Calculated properties

Within HSE06 on r²SCAN geometries, Ga-site B at a perfect (undissociated) screw dislocation in GaAs (F-43m, no. 216) (Burgers vector 1/2⟨110⟩, line along ⟨110⟩, core structure: glide set, reconstructed with a double period, one defect per 16.0 Å of line) (remark: not checked against measurements) is found to have a thermodynamically stable defect charge state at the core, midgap Fermi level of 0.00 e, a most stable charge state in the bulk with the Fermi level at mid-gap of 0.00 e, a core-site defect level (+2/0) above bulk E_v of 0.25 eV and a core-site defect level (0/-2) above bulk E_v of 1.02 eV. Si-site Cr at an a-type TED in SiC (P6_3mc, no. 186) (4H polytype, Burgers vector 1/3⟨11-20⟩, line along [0001], glide plane (1-100), lowest core structure found, one defect per 10.1 Å of line) was studied in HSE06 on r²SCAN geometries (remark: not checked against measurements), where its thermodynamically stable defect charge state at the core, midgap Fermi level equals -1 e, its most stable charge state in the bulk with the Fermi level at mid-gap equals 0.00 e, its core-site defect level (0/-1) above bulk E_v equals 1.27 eV, its Fermi level above the bulk VBM at which the defect in the bulk changes between charge states +1 and 0 equals 0.03 eV, its Fermi level above the bulk VBM at which the defect in the bulk changes between charge states 0 and -1 equals 2.35 eV and its Fermi level above the bulk VBM at which the defect in the bulk changes between charge states -1 and -2 equals 3.00 eV.